When In6TeSe2S3 in Cm (-3.6% uniaxial strain along [100]) is calculated with LDA (remark: doubtful: it includes the strain energy of another functional's geometry), the total energy per atom referenced to zero strain is 1.474 meV per atom.
When MnCo intermetallic in Pm-3m (+3% (111) biaxial strain) is calculated with PET-OMat-S (machine-learned potential), the total energy per atom referenced to zero strain is 22.23 meV per atom and the mean in-plane stress (negative in compression) is 10.06 GPa.
When the lanthanum rhenium oxide La$_{3}$ReO$_{8}$ in Cmcm (strained +2.25% in shear between [010] and [100]) is calculated with PET-OMat-S+D3(BJ) (machine-learned potential), the total energy per atom referenced to zero strain is 1.558 meV per atom and the shear stress σ$_{s}$ is 1.594 GPa.
When the indium aluminum nitride InAl$_{2}$N$_{3}$ in Cmc2$_{1}$ (uniaxial [001] strain of +1.5%) is calculated with PBEsol, the total energy per atom referenced to zero strain is 1.877 meV per atom and the uniaxial stress (+ tensile, − compressive) is 3.550 GPa.
When Cs$_{3}$Sb$_{2}$I$_{9}$ in P-3m1 ((0001) biaxial strain, ε$_{∥}$ = +2.4%, ε$_{⊥}$ = 0) is calculated with SevenNet-l3i5 (machine-learned potential), the total energy per atom referenced to zero strain is 1.761 meV per atom and the mean in-plane stress (negative in compression) is 0.213 GPa.
We ran r2SCAN on zinc-blende CdTe in F-43m (-0.5% uniaxial strain along [001]) and found that its total energy per atom referenced to zero strain is 0.106 meV per atom and its uniaxial stress (+ tensile, − compressive) is -0.115 GPa.
We ran PBEsol on the bismuth nickel oxide BiNiO$_{3}$ in R3c (-1% (0001) biaxial strain) and found that its total energy per atom referenced to zero strain is 2.273 meV per atom and its mean in-plane stress (negative in compression) is -3.049 GPa.
When the gadolinium cobalt boride GdCo$_{4}$B$_{4}$ in P4$_{2}$/nmc (uniaxial [110] strain of +2.4%) is calculated with MACE-MPA-0 (machine-learned potential), the total energy per atom referenced to zero strain is 5.872 meV per atom and the uniaxial stress (+ tensile, − compressive) is 8.075 GPa.
When ordered Hf$_{0.5}$Zr$_{0.5}$O$_{2}$ in P-4m2 ((001) biaxial strain, ε$_{∥}$ = +1.6%, ε$_{⊥}$ = 0) is calculated with r2SCAN, the total energy per atom referenced to zero strain is 10.40 meV per atom and the mean in-plane stress (negative in compression) is 9.392 GPa.
We ran PBE on ordered PbS$_{0.75}$Se$_{0.25}$ in R-3m (-4.5% (0001) biaxial strain) (remark: doubtful: it includes the strain energy of another functional's geometry) and found that its total energy per atom referenced to zero strain is 48.84 meV per atom.
When ordered Zn$_{0.5}$Cd$_{0.5}$Te in R3m (+0.75% (0001) biaxial strain) is calculated with bond-order (force field), the total energy per atom referenced to zero strain is 1.031 meV per atom and the mean in-plane stress (negative in compression) is 0.675 GPa.
We ran MACE-MPA-0 (machine-learned potential) on AlCNi$_{3}$ in Pm-3m ((001) biaxial strain, ε$_{∥}$ = -2.25%, ε$_{⊥}$ = 0) and found that its total energy per atom referenced to zero strain is 16.12 meV per atom and its mean in-plane stress (negative in compression) is -11.53 GPa.
When Be$_{5}$Fe$_{2}$Al$_{4}$ intermetallic in C2/m (+1.2% (001) biaxial strain) is calculated with PET-OMat-S (machine-learned potential), the total energy per atom referenced to zero strain is 2.995 meV per atom and the mean in-plane stress (negative in compression) is 3.514 GPa.
When thenardite (Na$_{2}$SO$_{4}$) (+4.5% (001) biaxial strain) is calculated with WC, the total energy per atom referenced to zero strain is 12.62 meV per atom and the mean in-plane stress (negative in compression) is 3.021 GPa.
When SnSi2Ge3 in Imm2 (-1% uniaxial strain along [010]) is calculated with GFN1-xTB (tight binding), the total energy per atom referenced to zero strain is 0.740 meV per atom and the uniaxial stress (+ tensile, − compressive) is -0.970 GPa.
We ran PET-OMat-S (machine-learned potential) on NbMo2N3 in P-6m2 (+1% biaxial strain in the (10-10) plane, other dimensions held) and found that its total energy per atom referenced to zero strain is 5.343 meV per atom and its mean in-plane stress (negative in compression) is 7.962 GPa.
When Cr3SiO8 in Pmmm (+2.4% uniaxial strain along [001]) is calculated with PET-OMat-S (machine-learned potential), the total energy per atom referenced to zero strain is 6.531 meV per atom and the uniaxial stress (+ tensile, − compressive) is 8.957 GPa.
When rutile SnO$_{2}$ in P4$_{2}$/mnm (strained +0.75% in shear between [100] and [001]) is calculated with MACE-MPA-0+D3(BJ) (machine-learned potential), the total energy per atom referenced to zero strain is 0.191 meV per atom and the shear stress σ$_{s}$ is 0.659 GPa.
We ran PET-OMat-S (machine-learned potential) on cubic Pt$_{3}$Al (-1.6% (001) biaxial strain) and found that its total energy per atom referenced to zero strain is 6.625 meV per atom and its mean in-plane stress (negative in compression) is -4.594 GPa.
We ran PET-OMat-S (machine-learned potential) on SiGe in P-6m2 (-1.5% biaxial strain in the (10-10) plane, other dimensions held) and found that its total energy per atom referenced to zero strain is 5.839 meV per atom and its mean in-plane stress (negative in compression) is -2.914 GPa.
When Os$_{2}$P$_{2}$NCl in Pc (-2.25% strain along [010], no Poisson relaxation) is calculated with LDA, the total energy per atom referenced to zero strain is 10.42 meV per atom and the uniaxial stress (+ tensile, − compressive) is -11.03 GPa.
When W$_{3}$MoTeSe$_{7}$ in Pm (+3% (001) biaxial strain) is calculated with MACE-MPA-0+D3(BJ) (machine-learned potential), the total energy per atom referenced to zero strain is 24.02 meV per atom and the mean in-plane stress (negative in compression) is 5.757 GPa.
We ran GFN1-xTB (tight binding) on SnGeSi in Cm (+0.8% (100) biaxial strain) and found that its total energy per atom referenced to zero strain is 0.874 meV per atom and its mean in-plane stress (negative in compression) is 0.708 GPa.
We ran LDA on the cadmium manganese oxide Cd$_{2}$Mn$_{3}$O$_{8}$ in C2/m (-3% (010) biaxial strain) (remark: doubtful) and found that its total energy per atom referenced to zero strain is 19.54 meV per atom.